DFT results

LDA run on tetragonal Ag6Cu (I4/mmm) finished: DOS near EF (about ±0.4 eV) = 0.266 states/eV per atom
GGA-PBEsol run on Nb3B2 (P4/mbm), Mo substituting for Nb (6-fold site), 1 in 18 finished: DOS near EF (about ±0.4 eV) = 0.301 states/eV per atom
HSE run on orthorhombic TaW3Nb (Fmm2) finished: DOS near EF (about ±0.4 eV) = 0.508 states/eV per atom
HSE run on trigonal Ba3ScHf2O9 (P-3m1), neutral missing hafnium atom, simulation box of 30 atoms finished: DOS near EF (about ±0.4 eV) = 0.687 states/eV per atom
r²SCAN run on RuIr3 (P63/mmc), Ni substituting for Ir, 1 in 18 finished: DOS near EF (about ±0.4 eV) = 1.097 states/eV per atom
r²SCAN run on Mn5Si3-type Zr5Si3 (P63/mcm), Ba substituting for Zr (8-fold site), 1 in 20 finished: DOS near EF (about ±0.4 eV) = 0.561 states/eV per atom
r²SCAN run on monoclinic CoCu7 (P2/m) finished: DOS near EF (about ±0.4 eV) = 0.402 states/eV per atom, DOS spin polarization near EF = -30.19 %, largest local magnetic moment (spin contribution) = 1.841 Bohr magnetons
r2SCAN+D3(BJ) run on trigonal Sc3GaCN (P-3m1), zinc substitutional on gallium, 1 of 6 replaced finished: DOS near EF (about ±0.4 eV) = 0.527 states/eV per atom
BEEF-vdW run on orthorhombic Sc6Ir5Pt (Cmmm) finished: DOS near EF (about ±0.4 eV) = 0.392 states/eV per atom
optB88-vdW run on MgZn2-type CaCd2, tungsten substitutional on calcium, 1 of 12 replaced finished: DOS near EF (about ±0.4 eV) = 0.558 states/eV per atom
r²SCAN run on La2Pd4AuSb3 (C222), Pt substituting for Pd (site 2 of 3), 1 in 12 finished: DOS near EF (about ±0.4 eV) = 0.416 states/eV per atom
MS-B86bl run on Ta2VW3 (P4/mmm), neutral O interstitial, 24-atom cell finished: DOS near EF (about ±0.4 eV) = 0.590 states/eV per atom
GGA-PBEsol run on rhombohedral Al2PAs (R-3m), neutral arsenic-on-phosphorus antisite defect, simulation box of 32 atoms finished: DOS near EF (about ±0.4 eV) = 0.332 states/eV per atom
r²SCAN run on tetragonal La2Ni4AuSb3 (P-4m2), neutral missing nickel atom (site 1 of 3), simulation box of 30 atoms finished: DOS near EF (about ±0.4 eV) = 0.545 states/eV per atom
MS1 run on rhombohedral Ca2Pd3Si (R-3m), germanium substitutional on silicon, 12.5% Ge substitution finished: DOS near EF (about ±0.4 eV) = 0.346 states/eV per atom
r2SCAN+rVV10 run on hexagonal MnRh6SiAs3 (P-6m2) finished: DOS near EF (about ±0.4 eV) = 0.436 states/eV per atom, DOS spin polarization near EF = -8.37 %, largest local magnetic moment (spin contribution) = 4.497 Bohr magnetons
HSE run on WTi2IrO8 (Cmm2) finished: DOS near EF (about ±0.4 eV) = 0.127 states/eV per atom
optPBE-vdW run on tetragonal Pd3PtNi4Ge2Ti2 (I4mm) (remark: doubtful: the average over energy may be far from the value at the Fermi level itself, and can even change the other way) finished: DOS near EF (about ±0.4 eV) = 0.557 states/eV per atom
HSE run on trigonal Ag5Pb2O6 (P-31m), neutral helium interstitial defect, simulation box of 39 atoms finished: DOS near EF (about ±0.4 eV) = 0.077 states/eV per atom
BLYP run on tetragonal Fe7Co5PdNi (P4mm), ruthenium substitutional on cobalt (site 3 of 5), 20% Ru substitution finished: DOS near EF (about ±0.4 eV) = 1.020 states/eV per atom, DOS spin polarization near EF = -45.90 %, net magnetic moment of the simulation cell (spin only) = 24.92 Bohr magnetons, largest local magnetic moment (spin contribution) = 2.734 Bohr magnetons
TM run on monoclinic Pt3TeSe4S (Cm) finished: DOS near EF (about ±0.4 eV) = 0.228 states/eV per atom
HSEsol run on trigonal Zr2Pt3Se10 (P-3m1) finished: DOS near EF (about ±0.4 eV) = 0.090 states/eV per atom
rev-vdW-DF2 run on cubic ZrSc3N4 (Pm-3m) finished: DOS near EF (about ±0.4 eV) = 0.155 states/eV per atom
HSEsol run on rhombohedral Nb2Zn3Ga (R-3m) finished: DOS near EF (about ±0.4 eV) = 0.327 states/eV per atom